First-principles data

TiIrCoAl [P4mm], neutral Ir vacancy, 32-atom cell, from the pure elements by MACE-MPA-0 (machine-learned potential) → E_form 1.9 eV
rock salt sodium hydride, (001) surface plane, 9.6 Å thick film by DFT (PBEsol) → surface energy σ 0.2 J m-2
orthorhombic La4Zn4Si3Ge [Imm2] by r2SCAN meta-GGA → bulk modulus 80 GPa
HfZr3Pt4Ga2Bi2 [C2] by DFT (PBEsol) → V/N 21 A^3/atom
tetragonal K2NaScF6 [I4/m], (100) surface plane, 11.9 Å thick film by r²SCAN+D3(BJ) → E_vac − E_CBM 1.5 eV
orthorhombic Bi3InSe6 [Cmc21], Cd atom occupying an In lattice site, substitution level 1/4 by r2SCAN meta-GGA → cell parameter a 11.68 Å, b-axis lattice constant 14.61 Å, cell length c 6.924 Å, doped-site bond distance d_avg, averaged over the 4 nearest neighbours 2.648 Å, ΔV_atom/V_atom 1.601 %
monoclinic Sc3InGa2Al4N10 [C2] by PET-MAD-S 1.6 (machine-learned potential) → arithmetic mean of the Voigt and Reuss shear moduli 80.54 GPa, E_Hill 209.5 GPa, frequency of the highest optical mode at Γ in the computed cell 781.8 cm^-1, excess enthalpy over a mechanical mixture of I-4m2 In2GaAl2N5 and I-4m2 Sc2GaAl2N5 0.108 meV per atom, Voigt-Reuss-Hill Poisson ratio ν_VRH 0.301, polycrystalline P-wave velocity 8.080 km s⁻¹
tetragonal Ca3SnSe4 [P4/mmm] by PET-OMAD-S (machine-learned potential) → V/N 26 A^3/atom